Simulation summary

formula; space group; system; functional; remark; result
single Mg atom adsorbed on monolayer 1T-PtSe2; -; -; HSE06+D3(BJ)//r2SCAN+rVV10; the same calculation in r2SCAN+rVV10 missed its lab check on metal adatoms; ΔE_ads from the free atom (negative = exothermic) -0.906 eV
amorphous Ga-Zn-O with Ga:Zn = 1:1; -; "O atom (neighbours Ga at 1.86 Å (which has 4 O), Ga at 1.88 Å (4 O), Zn at 2.04 Å (4 O); 3.5 Å from the defect) at an O vacancy (charge 0; the missing O was bonded to 2 Ga and 1 Zn; nearest metals Ga at 1.2 Å, Ga at 1.7 Å, Zn at 2.7 Å, Ga at 3.1 Å and Zn at 3.3 Å), 1 eV broadening, energies calibrated against the measured ZnO peak"; LAK with a full core hole on r2SCAN geometries; "such values missed their lab check; a learned potential made the glass"; "leading-edge position of the O K-edge XAS at σ_abs = 0.25 Mb 532.68 eV; center of mass of the O K-edge XAS spectrum between 528 and 548 eV 538.33 eV; O K-edge XANES peak energy (peak 1 of 2) 534.7 eV; photon energy of O K-edge absorption peak 2 of 2 540.9 eV"
α-NbO2; -; hydrogen in an interstitial position; HSE06; "a lower state may be missing; a further charge may be stable; not checked against measurements"; "highest stable charge q 1 e; q_min (lowest stable charge state) 0.00 e"
a free-standing (101) film of 4 cation layers cut from polar orthorhombic (Pca21) ZrO2; -; polar axis c, 1×2 cell, with 1 × (O²⁻ added on the positive face and O²⁻ taken off on the negative face) per 74 Å² cell; LDA on r2SCAN+rVV10 geometries; "not checked against measurements; the bare film is only metastable; it may have no barrier to the lower form; only metastable"; total-energy difference from the pristine slab per charge pair introduced at the surfaces (negative = stabilizing) 0.136 eV
RhAl; No. 221; helium in an interstitial position, competing low-energy geometry, He–Al coordination number 1, d(He–nearest ideal Al site) = 1.05 Å; r2SCAN; rough, from a coarse k-mesh; defect relaxation volume 9.7 Å3
hydroxylated β-Ga2O3(010) (5.8 terminal OH/nm², 5.8 bridging OH/nm²); -; "O atom (in C4H10GaO; bonded to C and Ga, and to Ga of the surface; accepting an H bond from O) of the adsorbed product of the step O-GaEt2* + N2O → O-GaEt(OEt)* + N2 (earlier: GaEt3 binds at O-H and loses Et as C2H6), surface coverage 0.73 nm⁻²"; r2SCAN ΔSCF on r2SCAN+rVV10 geometries; "not checked against measurements; the product may have lower forms"; "O 1s XPS chemical shift referenced to the O atom bonded to N in the free N2O molecule -4.93 eV; O 1s binding-energy shift excluding final-state relaxation, relative to O bound to N in gaseous N2O -2.15 eV; final-state relaxation contribution to the O 1s chemical shift from oxygen bonded to nitrogen in the free N2O molecule -2.78 eV"
breaking of the Si-O bond in a cluster model of SiO2, Si(OSiH3)3-OSiH3, on reaction with H2F3⁻ in the aqueous phase; -; 3 additional explicit water molecules, 1 M etchant, associative mechanism; ωB97M-V/SMD//B3LYP-D4; this method missed its lab check; "Gibbs free energy of activation ΔG‡ at 25 °C for the greatest climb from the reactants or any previously reached minimum 51.3 kJ mol⁻¹; log10(k_Eyring/s⁻¹) per bond at 25 °C with 1 mol/L etchant 3.8; log_10 of the per-bond second-order Eyring rate constant (M⁻¹ s⁻¹) at 25 °C in the dilute limit 3.8"
alpha-As2Te3; -; manganese in an interstitial position; r2SCAN+rVV10; -; "shortest Mn–Te bond length, q = +2 2.82 Å; shortest Mn–As bond length, q = 0 2.46 Å"
cubic In2O3; -; zinc-for-indium substitution adjacent to an indium vacancy defect, most stable geometry for each charge state; HSE06; "the supercell may bias an open shell's anisotropy; not checked against measurements"; "change in defect formation energy at -1.5% volumetric strain under hydrostatic deformation, charge state -1, Fermi level at the VBM -27 meV; change in defect formation energy at +1.5% volumetric strain under hydrostatic deformation, charge state -1, Fermi level at the VBM 3 meV; ΔE_f at -2% biaxial strain in the (001) plane, lowest-energy defect orientation, q = -1, E_F = E_VBM -202 meV; ΔE_f at +2% biaxial strain in the (001) plane, lowest-energy defect orientation, q = -1, E_F = E_VBM -151 meV; strain-induced shift in formation energy for the lowest-energy defect orientation, uniaxial stress along [110], -1% strain, q = -1, E_F = E_VBM -90 meV; strain-induced shift in formation energy for the lowest-energy defect orientation, uniaxial stress along [110], +1% strain, q = -1, E_F = E_VBM -53 meV"
Ca adatom on a free-standing 1T-HfS2 monolayer containing a single top-layer S vacancy; -; -; r2SCAN+rVV10; this method missed its lab check; "energy at the penetration transition state, referenced to the free atom -0.33 eV; formation energy of the pass-through transition state, referenced to bulk Ca 1.91 eV; ΔE_TS for passing through the sheet (ref. adatom on pristine sheet) 3.35 eV"
HF-induced splitting of SiF3-OSi(OH)3 (SiO2 model cluster) at its Si–O bond under aqueous conditions; -; no additional explicit waters, 1 M etchant, associative pathway; ωB97M-V/SMD//B3LYP-D4; this method missed its lab check; "gas-phase electronic component of the free-energy barrier at 25 °C 67.7 kJ mol⁻¹; continuum solvation correction ΔΔG_solv to the free-energy barrier at 25 °C 4.1 kJ mol⁻¹; ZPE contribution to ΔG‡ at 25 °C -1.0 kJ mol⁻¹; ΔH_therm contribution to ΔG‡(25 °C) -3.0 kJ mol⁻¹; −TΔ‡S (25 °C) 34.0 kJ mol⁻¹"
α-Al2O3; -; zirconium-for-aluminum substitution adjacent to hydrogen in an interstitial position, charge +1, spin 1/2, about C1 symmetry, nucleus: Al with 6 O at 1.88 to 1.94 Å and 1 H at 1.95 Å, 1.95 Å from the atom with the most spin; DD-PBE0 on HSE06 geometries; "this charge is never the stable one; the isotropic part lacks core polarization"; "isotropic ²⁷Al HFCC -15.3 MHz; ²⁷Al dipolar hyperfine coupling b (A_∥ = a_iso + 2b) 0.71 MHz"
N2H4* → 2 NH2* on Cl-precovered Ir(111) (7.8 Cl/nm²); -; slab area 1.03 × 10⁻¹⁴ cm² per cell; r2SCAN+rVV10//rev-vdW-DF2; "the same calculation in rev-vdW-DF2 missed its lab check on clean surfaces' barriers; the search may have missed a lower arrangement of the layer; any barrier to entering the layer is left out; the saddle is mainly another motion than the bond's breaking"; apparent activation energy relative to the gas-phase reactant -1.24 eV
gas-phase abstraction Ir(EtCp)(CO)2 + H → Ir(cyclo[C(CH2CH2)CHCHCHCH])(CO)2 + H2; -; -; transition-state theory with Eckart tunneling on PW6B95-D3(BJ)//ωB97X-D3(BJ); not checked against measurements; "log10 of the high-pressure-limit rate constant (cm³ molecule⁻¹ s⁻¹) at 100 °C -15.1; log10 of the high-pressure-limit rate constant (cm³ molecule⁻¹ s⁻¹) at 200 °C -14.2; log10 of the high-pressure-limit rate constant (cm³ molecule⁻¹ s⁻¹) at 300 °C -13.6; log10 of the high-pressure-limit rate constant (cm³ molecule⁻¹ s⁻¹) at 400 °C -13.2"
cleavage of the Ta–O bond by H2O2 (O–O bond retained) in water for the TaO(OH)2-OTaO(OH)2 cluster model of Ta2O5; -; 1 M etchant, 3 more waters treated explicitly, bond from the metal to the incoming group forms first; ωB97M-V/SMD//B3LYP-D4; "this method missed its lab check; includes the metal's uptake of water; the metal may hold too few waters; forms with a further bridge, which can be much lower, were left out"; electronic energy of the fourth transition state relative to the separated reactants (Ta-O breaks and H transfer) -116.3 kJ/mol
VN; No. 187; vacancy-assisted gallium migration, substitutional on the N site, paired with a N vacancy, chemical potentials limited by the elemental phases or spontaneous vacancy formation, competing compounds neglected; PBEsol on r2SCAN geometries; "the same calculation in r2SCAN missed its lab check; a structure wasn't relaxed in its final electronic state; an upper bound; diffusion in real samples may be far faster"; "activation energy for diffusion including vacancy formation in the vanadium-rich limit 3.87 eV; activation energy for diffusion including vacancy formation in the nitrogen-rich limit 6.63 eV"